- LaYPd4Al2 (P-6m2): r²SCAN density of states N(E) averaged over approximately E_F ± 0.4 eV 0.524 states/eV per atom